First-principles data

single hydrogen atom at an oxygen vacancy site in amorphous In-Ga-Zn oxide, cation ratio In:Ga:Zn = 4:2:3, defect charge -1, H bridging Zn and In at 1.64 and 2.03 Å respectively, H to nearest O 2.68 Å by r2SCAN meta-GGA (remark: a learned potential made the glass; this method's wavenumbers just missed their lab check) => highest harmonic wavenumber of H 1566 cm-1, Bader charge of H -0.47 e
wurtzite GaN with 4.17% Mg on the cation sublattice and 4.17% O on the anion sublattice, stress-free, single Ga46Mg2N46O2 special quasirandom structure, lowest-barrier path found without constraints for polarization reversal in 48 formula units by r2SCAN+rVV10 (remark: not checked against measurements) => switching barrier 113.8 meV per formula unit
the gas-phase dissociative ionization e⁻ + TiCp(OMe)2 → Ti(OMe)2 + Cp⁺ + 2 e⁻ by PBE0-D3(BJ)//ωB97X-D3(BJ) (remark: not checked against measurements) => thermochemical threshold energy at 0 K 12.22 eV
Si substituting for Cu at the coincidence interface of Al-terminated θ-CuAl2(001) with O-terminated α-quartz SiO2(0001), one solute atom per 1.08 nm², matched at 3:5 surface cells, rotated by 15°, SiO2 strained by 3.5% and -0.4% by r2SCAN meta-GGA (remark: this method missed its lab check; an idealized interface, with no sites tried inside the SiO2; the partner has distorted; the conductor would break within itself first; the fracture surfaces are metastable; the bare oxygen-rich face may have a lower form) => Rice-Wang change in the work of separation per solute atom (negative if embrittling) (solute on the CuAl2 fracture surface) 0.12 eV, change in the work of separation per area (solute on the CuAl2 fracture surface) 0.02 J/m²